DFT results

With hybrid DFT (HSE06), we obtain for RbAuCl2 [#121] a computed least direct gap of 4.40 eV.

With DFT (PBE), we obtain for Gd2Be2O4Te [#21] a computed least direct gap of 1.11 eV.